{"compound": "(CH3)3CN adlayer on the Al-terminated Al3Ta(110) surface", "system": "1.4 nm² cell", "method": "r2SCAN+rVV10//rev-vdW-DF2", "remark": "not checked against measurements; the surface itself rearranges; may be far too high, as forms that rebuild the surface were set aside", "mean energy of formation per adspecies at a surface density of 5.0 nm⁻², relative to CH4(g), NH3(g) and H2(g) [eV]": 3.60}
{"compound": "adlayer of ScCp on Al/Sc-terminated Al3Sc(111)", "system": "2.03 nm² cell", "method": "rev-vdW-DF2", "remark": "not checked against measurements", "ΔEf per adsorbate at 3.4 nm^-2 vs. Sc(s), CH4(g), H2(g), mean [eV]": 3.58, "ΔEf per adsorbate at 3.9 nm^-2 vs. Sc(s), CH4(g), H2(g), mean [eV]": 3.66, "ΔEf per adsorbate at 4.4 nm^-2 vs. Sc(s), CH4(g), H2(g), mean [eV]": 3.74}
{"compound": "NH(ads) on NiAl(110), mixed Al–Ni termination", "system": "0.94 nm² cell", "method": "RPBE//rev-vdW-DF2", "remark": "not checked against measurements; lies above a mixture of thinner and denser layers in rev-vdW-DF2", "E_form per adsorbate (mean, 4.3 nm⁻², reference states NH3(g), H2(g)) [eV]": 0.14}
{"compound": "atomic N adlayer on Co/Si-terminated CoSi2(110)", "system": "1.21 nm² cell", "method": "r2SCAN+rVV10//rev-vdW-DF2", "remark": "not checked against measurements; the surface itself rearranges; may be too high, as it was run without spin; may be far too high, as forms that rebuild the surface were set aside", "integral formation energy per adsorbate at 14.8 nm⁻², referred to gaseous N2 [eV]": -0.66}
{"compound": "(CH3)3CN(ads) layer on TaN(10-11) (ε phase, N-term.)", "system": "1.12 nm² cell", "method": "optB88-vdW//rev-vdW-DF2", "remark": "not checked against measurements; a forced packing, past saturation", "mean energy of formation per adspecies at a surface density of 4.5 nm⁻², relative to CH4(g), NH3(g) and H2(g) [eV]": 1.99}
{"compound": "CHC adsorbed on Ru(0001)", "system": "1.02 nm² cell", "method": "rev-vdW-DF2", "E_form per adsorbate (mean, 1.0 nm⁻², reference states CH4(g), H2(g)) [eV]": 1.84, "E_form per adsorbate (mean, 2.9 nm⁻², reference states CH4(g), H2(g)) [eV]": 1.91, "E_form per adsorbate (mean, 3.9 nm⁻², reference states CH4(g), H2(g)) [eV]": 1.97, "E_form per adsorbate (mean, 4.9 nm⁻², reference states CH4(g), H2(g)) [eV]": 2.14, "E_form per adsorbate (mean, 5.9 nm⁻², reference states CH4(g), H2(g)) [eV]": 2.24, "E_form per adsorbate (mean, 6.9 nm⁻², reference states CH4(g), H2(g)) [eV]": 2.39}
{"compound": "adlayer of atomic Ru on Ru/Si-terminated CsCl-type RuSi(110)", "system": "0.97 nm² cell", "method": "rev-vdW-DF2", "remark": "not checked against measurements; the surface itself rearranges; lies above a mixture of thinner and denser layers in rev-vdW-DF2", "average formation energy per adsorbed species at 12.3 per square nanometre, referred to solid ruthenium [eV]": 0.88}
{"compound": "an adlayer of CHC on Mo/Si-terminated tetragonal MoSi2(110)", "system": "1.25 nm² cell", "method": "optB88-vdW//rev-vdW-DF2", "remark": "not checked against measurements; the surface itself rearranges", "E_form per adsorbate (mean, 5.6 nm⁻², reference states CH4(g), H2(g)) [eV]": 3.14, "E_form per adsorbate (mean, 6.4 nm⁻², reference states CH4(g), H2(g)) [eV]": 3.35, "E_form per adsorbate (mean, 8.8 nm⁻², reference states CH4(g), H2(g)) [eV]": 3.66}
{"compound": "acac/Ir(211)", "system": "1.09 nm² cell, acac: acetylacetonate", "method": "r2SCAN+rVV10//rev-vdW-DF2", "remark": "not checked against measurements", "mean energy of formation per adspecies at a surface density of 0.9 nm⁻², relative to CH4(g), H2O(g) and H2(g) [eV]": 3.51, "mean energy of formation per adspecies at a surface density of 1.8 nm⁻², relative to CH4(g), H2O(g) and H2(g) [eV]": 3.57, "mean energy of formation per adspecies at a surface density of 2.7 nm⁻², relative to CH4(g), H2O(g) and H2(g) [eV]": 3.94, "mean energy of formation per adspecies at a surface density of 3.7 nm⁻², relative to CH4(g), H2O(g) and H2(g) [eV]": 4.56}
{"compound": "an adlayer of RhCp on Si-terminated MnP-type RhSi(011) (axes b < a < c)", "system": "1.58 nm² cell", "method": "r2SCAN+rVV10//rev-vdW-DF2", "remark": "not checked against measurements; the surface itself rearranges", "ΔEf per adsorbate at 4.4 nm^-2 vs. Rh(s), CH4(g), H2(g), mean [eV]": 5.72}
{"compound": "an adlayer of CH3CH(CH3)O on Si-terminated TiSi(210) (axes b < c < a)", "system": "0.97 nm² cell", "method": "optB88-vdW//rev-vdW-DF2", "remark": "not checked against measurements; the surface itself rearranges", "mean energy of formation per adspecies at a surface density of 6.2 nm⁻², relative to CH4(g), H2O(g) and H2(g) [eV]": 1.24}
{"compound": "overlayer of atomic nitrogen on the Sc/Si-terminated (010) surface of ScSi (lattice parameters c < a < b)", "system": "1.16 nm² cell", "method": "RPBE//rev-vdW-DF2", "remark": "not checked against measurements; the surface itself rearranges; at best metastable in rev-vdW-DF2; lies above a mixture of thinner and denser layers in rev-vdW-DF2", "integral formation energy per adsorbate at 10.3 nm⁻², referred to gaseous N2 [eV]": -0.72}
{"compound": "adlayer of atomic Si on Ni-terminated δ-Ni2Si(100) (axes b < a < c)", "system": "1.05 nm² cell", "method": "RPBE//rev-vdW-DF2", "remark": "not checked against measurements", "E_form per adsorbate (mean, 15.3 nm⁻², reference states SiH4(g), H2(g)) [eV]": -0.23}
{"compound": "CH adlayer on the Si-terminated Mo3Si(110) surface", "system": "1.35 nm² cell", "method": "rev-vdW-DF2", "remark": "not checked against measurements", "E_form per adsorbate (mean, 0.7 nm⁻², reference states CH4(g), H2(g)) [eV]": 1.29, "E_form per adsorbate (mean, 3.0 nm⁻², reference states CH4(g), H2(g)) [eV]": 1.27, "E_form per adsorbate (mean, 5.9 nm⁻², reference states CH4(g), H2(g)) [eV]": 1.34, "E_form per adsorbate (mean, 8.9 nm⁻², reference states CH4(g), H2(g)) [eV]": 1.42, "E_form per adsorbate (mean, 11.8 nm⁻², reference states CH4(g), H2(g)) [eV]": 1.50}
{"compound": "C2H5 adsorbed on Rh(111)", "system": "1.01 nm² cell", "method": "RPBE//rev-vdW-DF2", "remark": "a forced packing, past saturation", "E_form per adsorbate (mean, 9.9 nm⁻², reference states CH4(g), H2(g)) [eV]": 3.27}
{"compound": "SiH3 adlayer on the Si-terminated C54 TiSi2(111) surface", "system": "1.36 nm² cell", "method": "rev-vdW-DF2", "remark": "not checked against measurements; the surface itself rearranges; at best metastable in rev-vdW-DF2", "E_form per adsorbate (mean, 8.8 nm⁻², reference states SiH4(g), H2(g)) [eV]": -0.30}
{"compound": "CHC(ads) on CoAl(110), mixed Al–Co termination", "system": "0.91 nm² cell", "method": "r2SCAN+rVV10//rev-vdW-DF2", "remark": "not checked against measurements; at best metastable in rev-vdW-DF2; the slab's lower magnetic state isn't used", "E_form per adsorbate (mean, 9.9 nm⁻², reference states CH4(g), H2(g)) [eV]": 3.74}
{"compound": "atomic Cl adlayer on N/Ti-terminated TiN(100)", "system": "1.07 nm² cell", "method": "RPBE//rev-vdW-DF2", "remark": "not checked against measurements", "integral formation energy per adsorbate at 0.9 nm⁻², referred to gaseous Cl2 [eV]": -2.32, "integral formation energy per adsorbate at 3.7 nm⁻², referred to gaseous Cl2 [eV]": -2.09, "integral formation energy per adsorbate at 5.6 nm⁻², referred to gaseous Cl2 [eV]": -1.94, "integral formation energy per adsorbate at 7.5 nm⁻², referred to gaseous Cl2 [eV]": -1.74, "integral formation energy per adsorbate at 9.3 nm⁻², referred to gaseous Cl2 [eV]": -1.50, "integral formation energy per adsorbate at 11.2 nm⁻², referred to gaseous Cl2 [eV]": -1.27}
{"compound": "an adlayer of atomic Si on Ni(111)", "system": "0.85 nm² cell", "method": "rev-vdW-DF2", "remark": "not checked against measurements", "E_form per adsorbate (mean, 1.2 nm⁻², reference states SiH4(g), H2(g)) [eV]": -0.85, "E_form per adsorbate (mean, 11.8 nm⁻², reference states SiH4(g), H2(g)) [eV]": -1.01, "E_form per adsorbate (mean, 13.0 nm⁻², reference states SiH4(g), H2(g)) [eV]": -0.97, "E_form per adsorbate (mean, 14.2 nm⁻², reference states SiH4(g), H2(g)) [eV]": -0.93, "E_form per adsorbate (mean, 18.9 nm⁻², reference states SiH4(g), H2(g)) [eV]": -0.55}
{"compound": "atomic Cl adlayer on Mo(110)", "system": "1.12 nm² cell", "method": "rev-vdW-DF2", "remark": "at best metastable in rev-vdW-DF2; a forced packing, past saturation", "integral formation energy per adsorbate at 14.3 nm⁻², referred to gaseous Cl2 [eV]": -1.71}
{"compound": "adlayer of IrCp on Si-terminated IrSi(011) (axes b < a < c)", "system": "1.57 nm² cell", "method": "rev-vdW-DF2", "remark": "not checked against measurements", "ΔEf per adsorbate at 4.4 nm^-2 vs. Ir(s), CH4(g), H2(g), mean [eV]": 5.67}
{"compound": "layer of adsorbed OH on Si-terminated HfSi(210) (lattice parameters b < c < a)", "system": "1.07 nm² cell", "method": "r2SCAN+rVV10//rev-vdW-DF2", "remark": "not checked against measurements", "E_form per adsorbate (mean, 0.9 nm⁻², reference states H2O(g), H2(g)) [eV]": -1.31, "E_form per adsorbate (mean, 3.7 nm⁻², reference states H2O(g), H2(g)) [eV]": -1.28, "E_form per adsorbate (mean, 7.5 nm⁻², reference states H2O(g), H2(g)) [eV]": -1.16, "E_form per adsorbate (mean, 9.4 nm⁻², reference states H2O(g), H2(g)) [eV]": -1.08}
{"compound": "atomic Cl adlayer on W(110)", "system": "1.14 nm² cell", "method": "optB88-vdW//rev-vdW-DF2", "integral formation energy per adsorbate at 0.9 nm⁻², referred to gaseous Cl2 [eV]": -2.82, "integral formation energy per adsorbate at 3.5 nm⁻², referred to gaseous Cl2 [eV]": -2.87, "integral formation energy per adsorbate at 5.3 nm⁻², referred to gaseous Cl2 [eV]": -2.82, "integral formation energy per adsorbate at 7.0 nm⁻², referred to gaseous Cl2 [eV]": -2.67, "integral formation energy per adsorbate at 8.8 nm⁻², referred to gaseous Cl2 [eV]": -2.59, "integral formation energy per adsorbate at 10.5 nm⁻², referred to gaseous Cl2 [eV]": -2.45}
{"compound": "an adlayer of CH2CHCH2 on Pt(111)", "system": "1.29 nm² cell", "method": "optB88-vdW//rev-vdW-DF2", "remark": "a forced packing, past saturation", "E_form per adsorbate (mean, 7.0 nm⁻², reference states CH4(g), H2(g)) [eV]": 3.01}
{"compound": "an adlayer of atomic I on Al/Ir-terminated IrAl(110)", "system": "1.02 nm² cell", "method": "RPBE//rev-vdW-DF2", "remark": "not checked against measurements", "integral formation energy per adsorbate at 6.8 nm⁻², referred to gaseous I2 [eV]": -0.88, "integral formation energy per adsorbate at 7.8 nm⁻², referred to gaseous I2 [eV]": -0.69, "integral formation energy per adsorbate at 8.8 nm⁻², referred to gaseous I2 [eV]": -0.40}
{"compound": "Cp adlayer on silicon-terminated NiSi2(111)", "system": "1.54 nm² cell", "method": "rev-vdW-DF2", "remark": "not checked against measurements", "E_form per adsorbate (mean, 0.7 nm⁻², reference states CH4(g), H2(g)) [eV]": 5.20, "E_form per adsorbate (mean, 1.3 nm⁻², reference states CH4(g), H2(g)) [eV]": 5.32, "E_form per adsorbate (mean, 2.0 nm⁻², reference states CH4(g), H2(g)) [eV]": 5.35, "E_form per adsorbate (mean, 2.6 nm⁻², reference states CH4(g), H2(g)) [eV]": 5.39, "E_form per adsorbate (mean, 3.9 nm⁻², reference states CH4(g), H2(g)) [eV]": 5.45, "E_form per adsorbate (mean, 5.2 nm⁻², reference states CH4(g), H2(g)) [eV]": 5.90}
{"compound": "atomic N adlayer on Ni/Si-terminated NiSi(111)", "system": "1.16 nm² cell", "method": "optB88-vdW//rev-vdW-DF2", "remark": "not checked against measurements", "integral formation energy per adsorbate at 0.9 nm⁻², referred to gaseous N2 [eV]": -0.74, "integral formation energy per adsorbate at 3.5 nm⁻², referred to gaseous N2 [eV]": -0.73}
{"compound": "atomic O overlayer on the Si-terminated (112) plane of WSi2 with tetragonal crystal structure", "system": "1.24 nm² cell", "method": "rev-vdW-DF2", "remark": "not checked against measurements; lies above a mixture of thinner and denser layers in rev-vdW-DF2", "integral formation energy per adsorbate at 2.4 nm⁻², referred to gaseous O2 [eV]": -3.49, "integral formation energy per adsorbate at 4.8 nm⁻², referred to gaseous O2 [eV]": -3.57}
{"compound": "SiF adlayer on the Si-terminated NbSi2(10-12) surface", "system": "1.53 nm² cell", "method": "rev-vdW-DF2", "remark": "not checked against measurements", "mean energy of formation per adspecies at a surface density of 0.7 nm⁻², relative to HF(g), SiH4(g) and H2(g) [eV]": -1.89, "mean energy of formation per adspecies at a surface density of 2.0 nm⁻², relative to HF(g), SiH4(g) and H2(g) [eV]": -1.92, "mean energy of formation per adspecies at a surface density of 3.9 nm⁻², relative to HF(g), SiH4(g) and H2(g) [eV]": -1.86, "mean energy of formation per adspecies at a surface density of 7.8 nm⁻², relative to HF(g), SiH4(g) and H2(g) [eV]": -1.61, "mean energy of formation per adspecies at a surface density of 9.8 nm⁻², relative to HF(g), SiH4(g) and H2(g) [eV]": -1.44}
{"compound": "atomic B adlayer on Co(0001)", "system": "0.85 nm² cell", "method": "optB88-vdW//rev-vdW-DF2", "remark": "not checked against measurements; lies above a mixture of thinner and denser layers in rev-vdW-DF2; may be far too high, as forms that rebuild the surface were set aside", "E_form per adsorbate (mean, 12.9 nm⁻², reference states BH3(g), H2(g)) [eV]": -0.94}
{"compound": "OH(ads) on HfN(100), mixed Hf–N termination", "system": "1.03 nm² cell", "method": "RPBE//rev-vdW-DF2", "remark": "not checked against measurements; the program warned about an electronic state", "E_form per adsorbate (mean, 1.0 nm⁻², reference states H2O(g), H2(g)) [eV]": -1.50, "E_form per adsorbate (mean, 3.9 nm⁻², reference states H2O(g), H2(g)) [eV]": -1.56, "E_form per adsorbate (mean, 5.8 nm⁻², reference states H2O(g), H2(g)) [eV]": -1.53, "E_form per adsorbate (mean, 7.8 nm⁻², reference states H2O(g), H2(g)) [eV]": -1.53, "E_form per adsorbate (mean, 9.7 nm⁻², reference states H2O(g), H2(g)) [eV]": -1.49, "E_form per adsorbate (mean, 11.7 nm⁻², reference states H2O(g), H2(g)) [eV]": -1.32}
{"compound": "layer of H adatoms on the Al-terminated (001) surface of θ-phase CuAl2", "system": "1.46 nm² cell", "method": "rev-vdW-DF2", "remark": "not checked against measurements", "integral formation energy per adsorbate at 21.9 nm⁻², referred to gaseous H2 [eV]": -0.06}